Simulation summary

[harmonic transition-state theory on rev-vdW-DF2] reaction Ru(hfac)2(CO)* → Ru(hfac)(CO)* + hfac* on Ru(0001), hfac: hexafluoroacetylacetonate (remark: this method missed its lab check on barriers; the saddle has no imaginary mode on a rigid slab): log₁₀ of the forward rate constant kf (s⁻¹) at 200 °C = 2.5, log₁₀ of the forward rate constant kf (s⁻¹) at 300 °C = 4.4, log₁₀ of the forward rate constant kf (s⁻¹) at 400 °C = 5.8, log10 of the reverse rate constant in s⁻¹ at 300 °C, per site at unit coverages = 2.8
[harmonic transition-state theory on rev-vdW-DF2] surface step MoI* + H* → Mo* + HI* on the Mo(321) surface (remark: this method missed its lab check on barriers; no saddle, and the path may rise further): log10 of the site-normalized forward rate constant in s⁻¹ at unit coverages, 200 °C = -13.5, log10 of the site-normalized forward rate constant in s⁻¹ at unit coverages, 300 °C = -8.7, log10 of the site-normalized forward rate constant in s⁻¹ at unit coverages, 400 °C = -5.3